crystal & space group & case & theory & remark & result \\
\hline
zinc-blende ZnS(110), with one H2S for each top Zn, a third of them split into SH and H & - & loss peak (mostly the S-H stretch of weakly hydrogen-bonded SH2 bonded to Zn; the lower in wavenumber of 2 such) in the infrared difference spectrum (after less before, reacting groups only, field normal to the surface, 20 cm-1 line width) of the step S-H* + SiMe3(NMe2) → S-SiMe3* + HNMe2, 1.2 nm² cell & r2SCAN+rVV10 & the product may have lower forms & harmonic frequency 2397 cm⁻¹ \\
adsorbate-free Mo(110) & - & band of the rock of CH3 bonded to Si (mixed with the rock of CH3 bonded to Mo and Si; the lower in wavenumber of 2 such; one mode per cell) at the reacting site after the step SiMe3(NMe2) → SiMe3* + NMe2*, cell area 1.1 nm² & r2SCAN+rVV10 & such values missed their lab check in r2SCAN+rVV10; the product may have lower forms & harmonic frequency 725 cm⁻¹; harmonic vibrational frequency upon H-to-D isotopic substitution 533 cm⁻¹ \\
amorphous SiO2 with 4.1 OH/nm² & - & band of the Si-O stretch of O bonded to Hf and Si (mixed with the Si-O stretch of OH bonded to Si; the higher in wavenumber of 2 such; one mode per cell) at the reacting site after the step O-H* + (O)2Hf(C5H5)(NMe2)* → (O)3Hf(C5H5)* + HNMe2 (earlier: HfCp(NMe2)3 binds at O-H and loses NMe2 as HNMe2, then the grafted group loses NMe2 as HNMe2 to another O-H), cell area 1.5 nm² & r2SCAN+rVV10 & such values missed their lab check in r2SCAN+rVV10; one small patch, and a learned potential made the glass; the product may have lower forms & harmonic frequency 1022 cm⁻¹; harmonic vibrational frequency upon H-to-D isotopic substitution 1017 cm⁻¹ \\
amorphous HfO2 with 6.7 OH/nm² & - & band of the O-H stretch of hydrogen-bonded OH bonded to two Hf (one mode per cell) at the reacting site before the step O-H* + HfCl4 → O-HfCl3* + HCl, cell area 1.2 nm² & r2SCAN+rVV10 & such values missed their lab check in r2SCAN+rVV10; one small patch, and a learned potential made the glass & harmonic frequency 3528 cm⁻¹; harmonic vibrational frequency upon H-to-D isotopic substitution 2570 cm⁻¹ \\
beta-trisilicon tetranitride & - & Si-Ge pair (Si_N–Ge_Si), charge +2, Cs symmetry, local vibrational mode: the 3rd highest of 3, mostly of atoms other than the defect's Si, in a phonon gap & RPBE at r2SCAN's lattice & its lab check passed, but had no case like this; may lie within the host's longitudinal optical band & harmonic vibrational frequency 757 cm⁻¹ \\
bare Ir(111) & - & band of the bend of IrH bonded to 9 Ir (the higher in wavenumber of 2 such; one mode per cell) at the reacting site after the step H2 → H* + H* (H2 dissociates at a bond to H), 1.0 nm² cell & rev-vdW-DF2 & such values missed their lab check in r2SCAN+rVV10; the product may have lower forms & harmonic frequency 446 cm⁻¹ \\
zinc monoxide & - & Na-Ga pair (Na_Zn–Ga_Zn), charge 0, C1 symmetry, local vibrational mode: the 2nd highest of 3 found about its light atoms, mostly of atoms other than the defect's Na & DFT (r2SCAN) & its lab check passed, but had no case like this; the defect has a further local mode, which wasn't calculated; may lie within the host's longitudinal optical band & harmonic vibrational frequency 598 cm⁻¹ \\
pristine Si(100) in the p(2×2) asymmetric-dimer structure & - & band of the Hf-N stretch of N bonded to two C and Hf (mixed with the rock of CH3 bonded to N; symmetric N-C stretch of CH3 bonded to N; the higher in wavenumber of 2 such; one mode per cell) at the reacting site after the step HfCp(NMe2)3 → Hf(C5H5)(NMe2)2* + NMe2*, cell area 1.2 nm² & r2SCAN+rVV10 & the product may have lower forms & harmonic frequency 542 cm⁻¹; harmonic vibrational frequency upon H-to-D isotopic substitution 475 cm⁻¹ \\
wurtzite GaN & P63mc & Be on Ga's site next to a vacancy of N, charge 0, C3v symmetry, local vibrational mode: the 2nd highest of 3, 2-fold degenerate, in a phonon gap & DFT (r2SCAN) & its lab check passed, but had no case like this & harmonic vibrational frequency 456 cm⁻¹ \\
germanium & - & N-Bi pair (N_Ge–Bi_Ge), at the measured lattice, charge 0, C3v symmetry, local vibrational mode: the only one, 2-fold degenerate & DFT (r2SCAN) & - & harmonic vibrational frequency 549 cm⁻¹; harmonic wavenumber for a supercell of 64 lattice sites with single-k-point sampling 564 cm⁻¹; ν̃_harm (¹⁴N → ¹⁵N at the defect's N) 532 cm⁻¹ \\
hydroxyl-covered (0001) face of alpha-Al2O3 with 15.3 bridged OH groups/nm² & - & loss peak (mostly the O-H stretch of OH bonded to Hf; the higher in wavenumber of 2 such) in the infrared difference spectrum (after less before, reacting groups only, field normal to the surface, 20 cm-1 line width) of the step O-H* + O-Hf(OH)3* → (O)2Hf(OH)2* + H2O (earlier: HfCl4 binds at O-H and loses Cl as HCl, then H2O replaces the grafted group's Cl with OH, releasing HCl (three times)), cell area 1.4 nm² & r2SCAN+rVV10 & such values missed their lab check in r2SCAN+rVV10; the product may have lower forms & harmonic frequency 3870 cm⁻¹ \\
monoclinic zirconium(IV) oxide & - & O-O pair (O_i–O_i), charge +1, at a 3-fold site of O, C1 symmetry, local vibrational mode: the 2nd highest of 2, mainly a stretch of O-O & HSE06 at r2SCAN's lattice & its lab check passed, but had no case like this & harmonic vibrational frequency 1003 cm⁻¹ \\